{"formula": "bare TiN(100) versus amorphous SiO2 with 4.1 OH per nm²", "case": "initial uptake of bis(cyclopentadienyl)ruthenium after the inhibitor acetylacetone (enol) (100 Pa; a full layer wherever it stays), precursor at 10 Pa", "xc": "transition-state theory on rev-vdW-DF2//r²SCAN+rVV10 (no better than guessing on published processes)", "remark": "this method missed its lab check on sticking probabilities; first steps on ideal surfaces, not a film's selectivity; one patch of a glass that a learned potential made; the slab has a lower form; this approach missed its lab check on selectivity; uptake on TiN(100) may be too low", "log10 of the uptake rate on TiN(100) over that on SiO2 (150 °C)": -46.8, "log10 of the uptake rate on TiN(100) over that on SiO2 (250 °C)": -38.7, "log10 of the uptake rate on TiN(100) over that on SiO2 (350 °C)": -33.1}